Simulation summary

Calculations on C on Al's site next to Hf on Al's site in α-Al2O3 [R-3c] (charge +1, spin 1/2, about C3 symmetry) with PBEsol on HSE06 geometries (remark: this charge is never the stable one) yield a net spin magnetization summed over all Al sites of 0.05 electrons, a net spin magnetization summed over all C sites of 0.63 electrons, a net spin magnetization summed over all Hf sites of 0.01 electrons and a net spin magnetization summed over all O sites of 0.31 electrons. Calculations on Ca on Al's site next to Hf on Al's site in wurtzite AlN [P63mc] (charge -1, spin 1/2, about C1 symmetry) with hybrid DFT (HSE06) yield a net spin magnetization summed over all Al sites of 0.32 electrons, a net spin magnetization summed over all Ca sites of 0.05 electrons, a net spin magnetization summed over all Hf sites of 0.31 electrons and a net spin magnetization summed over all N sites of 0.32 electrons.